| Crystal | Space group | Functional | Result |
|---|---|---|---|
| C$_{20}$H$_{24}$Br$_2$N$_8$O$_6$S$_2$ | P-1 | r2SCAN+rVV10 | mean atoms-in-molecules (AIM) basin volume for C 10.3 Å^3; mean atoms-in-molecules (AIM) basin volume for H 4.4 Å^3; mean atoms-in-molecules (AIM) basin volume for O 17.3 Å^3; mean atoms-in-molecules (AIM) basin volume for N 16.2 Å^3; mean atoms-in-molecules (AIM) basin volume for S 5.1 Å^3; mean atoms-in-molecules (AIM) basin volume for Br 36.4 Å^3 |
| Gd2Mo3O12 | Pba2 | r²SCAN | mean atoms-in-molecules (AIM) basin volume for Gd 14.8 Å^3; mean atoms-in-molecules (AIM) basin volume for Mo 11.4 Å^3; mean atoms-in-molecules (AIM) basin volume for O 17.7 Å^3 |
| Sr2Cu2ZnO2S2 | I4/mmm | r²SCAN | mean atoms-in-molecules (AIM) basin volume for Sr 16.5 Å^3; mean atoms-in-molecules (AIM) basin volume for Cu 12.9 Å^3; mean atoms-in-molecules (AIM) basin volume for Zn 10.0 Å^3; mean atoms-in-molecules (AIM) basin volume for O 12.9 Å^3; mean atoms-in-molecules (AIM) basin volume for S 23.4 Å^3 |
| Y$_8$AgIn$_3$ | P6$_3$mc | r²SCAN | mean atoms-in-molecules (AIM) basin volume for Y 20.5 Å^3; mean atoms-in-molecules (AIM) basin volume for Ag 40.6 Å^3; mean atoms-in-molecules (AIM) basin volume for In 44.8 Å^3 |
| AuBi2As | R-3m | r2SCAN+rVV10 | mean atoms-in-molecules (AIM) basin volume for Au 25.9 Å^3; mean atoms-in-molecules (AIM) basin volume for Bi 25.6 Å^3; mean atoms-in-molecules (AIM) basin volume for As 25.5 Å^3 |
| LaBiSe | P4/nmm | r2SCAN+rVV10 | mean atoms-in-molecules (AIM) basin volume for La 22.6 Å^3; mean atoms-in-molecules (AIM) basin volume for Bi 32.4 Å^3; mean atoms-in-molecules (AIM) basin volume for Se 32.9 Å^3 |
| LaMg5Ag4 | P4/mmm | r²SCAN | mean atoms-in-molecules (AIM) basin volume for La 31.6 Å^3; mean atoms-in-molecules (AIM) basin volume for Mg 9.3 Å^3; mean atoms-in-molecules (AIM) basin volume for Ag 31.5 Å^3 |
| Mg$_4$NiIr | P4/mmm | r²SCAN | mean atoms-in-molecules (AIM) basin volume for Mg 6.8 Å^3; mean atoms-in-molecules (AIM) basin volume for Ni 35.5 Å^3; mean atoms-in-molecules (AIM) basin volume for Ir 37.1 Å^3 |
| CeRuSi | P4/nmm | r²SCAN | mean atoms-in-molecules (AIM) basin volume for Ce 24.0 Å^3; mean atoms-in-molecules (AIM) basin volume for Ru 18.2 Å^3; mean atoms-in-molecules (AIM) basin volume for Si 19.0 Å^3 |
| Y$_4$SnAsSe$_2$ | P2/m | r2SCAN+rVV10 | mean atoms-in-molecules (AIM) basin volume for Y 16.3 Å^3; mean atoms-in-molecules (AIM) basin volume for Sn 38.9 Å^3; mean atoms-in-molecules (AIM) basin volume for As 34.2 Å^3; mean atoms-in-molecules (AIM) basin volume for Se 33.2 Å^3 |
| RbCrP$_2$O$_5$S$_2$ | C2 | r²SCAN | mean atoms-in-molecules (AIM) basin volume for Rb 29.4 Å^3; mean atoms-in-molecules (AIM) basin volume for Cr 8.6 Å^3; mean atoms-in-molecules (AIM) basin volume for P 4.3 Å^3; mean atoms-in-molecules (AIM) basin volume for O 17.4 Å^3; mean atoms-in-molecules (AIM) basin volume for S 31.6 Å^3 |
| Cs$_2$LiRhI$_6$ | P-3m1 | r2SCAN+rVV10 | mean atoms-in-molecules (AIM) basin volume for Cs 40.0 Å^3; mean atoms-in-molecules (AIM) basin volume for Li 3.9 Å^3; mean atoms-in-molecules (AIM) basin volume for Rh 16.4 Å^3; mean atoms-in-molecules (AIM) basin volume for I 46.0 Å^3 |